Simulation summary

Compound & Space group & System & Method & Remark & Result \\
\hline
manganese silicide MnSi2 & - & (001) thin film, roughly 15 Å in thickness, outermost Si sites occupied by Sn & r2SCAN & - & magnetization M 0.47 μ_B/atom \\
Mn-Fe-Al compound MnFe4Al3 & P4/mmm, #123 & (110) slab, 4.0 Å slab & HSE06 & - & calculated bandgap 0.00 eV \\
ordered Sn0.8Ge0.2S0.8Se0.2 & Cm, #8 & aluminum at the tin position (Al_Sn) (site 1 of 4), substituted fraction x = 1/12 & PET-OMat-S (machine-learned potential) & doubtful & substitutional energy -0.39 eV \\
zirconium tin telluride Zr3SnTe8 & P63mc, #186 & neutral tellurium interstitial (Te_i), 24 atoms/cell & r2SCAN & - & density of states N(E) averaged over approximately EF ± 0.4 eV 0.265 states/eV per atom \\
Ni6CuAgAl4 & I4/mmm & - & PBEsol & - & calculated bandgap 0.00 eV \\
rubidium platinum telluride Rb2PtTe2 & Immm, #71 & (100) slab, 4.0 Å slab & r2SCAN+SOC & doubtful & work function φ 3.35 eV \\
tungsten chromium boride W3CrB4 & Imm2, #44 & (100) slab, 4.6 Å slab & HSE06 & doubtful: it includes the strain energy of another functional's geometry & γ_surf 3.59 J/m^2 \\
elpasolite K2NaCrF6 & - & cobalt at the chromium position (Co_Cr), substituted fraction x = 1/4 & r2SCAN+rVV10 & doubtful: the moment doesn't fit the electron count, so bands are partly filled on this k-mesh & net spin magnetization integrated over the cell 12.87 μ_B; largest single-site spin moment (m_max) 3.168 μ_B \\
tungsten aluminum oxide WAlO4 & C2/m, #12 & tin at the aluminum position (Sn_Al), substituted fraction x = 1/8 & r2SCAN & - & unit cell dimension a 9.220 angstrom; lattice parameter b 5.726 angstrom; lattice parameter c 4.608 angstrom; ⟨d⟩ from the doped site to its 6 NNs 2.042 angstrom; relative change in volume per atom 2.329 % \\
Ca9Bi3N2 & P-3m1 & neutral C interstitial, 28-atom cell & LDA & - & density of states N(E) averaged over approximately EF ± 0.4 eV 0.199 states/eV per atom \\
Ba2Ag & - & (100) film, about 12 Å thick, with Zn for the outermost Ag & PBEsol & - & work function φ 2.76 eV \\
potassium indium selenide KInSe & Cmcm, #63 & - & MACE-MPA-0 (machine-learned potential) & - & G_VRH 10.73 GPa; Hill-averaged Young's modulus 27.46 GPa; Voigt-Reuss-Hill Poisson ratio ν_VRH 0.280; vL (polycrystal) 2.997 km/s; polycrystalline shear wave velocity 1.657 km/s; Debye temperature (elastic) 171.4 K \\